Calculated properties

The band of the rock of CH3 bonded to Si (mixed with the antisymmetric Si-C stretch of CH3 bonded to Si; the 3rd highest in wavenumber of 3 such; one mode per cell) at the reacting site after the step O-H* + HfCl4 → O-HfCl3* + HCl on SiO2(101) (α-cristobalite) terminated by 2.4 OH and 2.4 trimethylsilyloxy groups per nm² (lateral cell size 1.6 nm²) was studied in r2SCAN+rVV10 (remark: one of several forms of this termination; the product may have lower forms), where its portion of the band attributable to the stated motion equals 61 %.

The band of the skeletal bend at CH bonded to two C and two Ru (mixed with the skeletal bend at CH bonded to two C and Ru; Ru-C stretch of CH bonded to two C and Ru; one mode per cell) at the reacting site before the step C5H5* → C5H4* + H* (earlier: Cp is adsorbed alone) on uncovered (0001) face of ruthenium (lateral cell size 1.0 nm²) was studied in r2SCAN+rVV10, where its portion of the band attributable to the stated motion equals 46 %.

Within r2SCAN+rVV10, the band of the antisymmetric Si-N stretch of NH bonded to two Si (one mode per cell) at the reacting site after the step N-H* + MoF6 → N-MoF5* + HF on β-Si3N4(0001) surface terminated with 6.0 NH2 and 6.0 NH per nm² (lateral cell size 1.5 nm²) (remark: other bonds also changed, which the equation doesn't show; the product may have lower forms; less sure, as it couples to atoms that were held) is found to have a portion of the band attributable to the stated motion of 78 %.